aqueous cleavage of the Ti-N bond of Ti(NH2)3-NHTi(NH2)3 (a cluster model of a nitrogen-rich nitride of Ti) by F⁻, 3 further explicit waters, etchant at 1 mol/L, a path on which the metal first binds the new group; ωB97M-V/C-PCM//B3LYP-D4 (remark: this method missed its lab check; the change with temperature is unreliable; rough, as its top isn't a saddle; the metal has fewer neighbors than in many solids, so may react far more easily than its film; the metal may hold too few waters; ωB97M-V's barriers on metals are below measured ones; forms with a further bridge, which can be much lower, were left out); log10 of the Eyring rate constant per bond (s⁻¹) at 80 °C and 1 M etchant: 8.1
rupture of the Si–N linkage upon OH⁻ attack on SiF3–NHSi(OH)3 (a molecular model of silicon nitride) in aqueous media, 3 further explicit waters, etchant at 1 mol/L, associative path; r2SCAN-D4/SMD//B3LYP-D4 (remark: this method missed its lab check; the change with temperature is unreliable; ωB97M-V's Si-N barriers are far below those from measured etch rates); log10 of the Eyring rate constant per bond (s⁻¹) at 80 °C and 1 M etchant: 4.4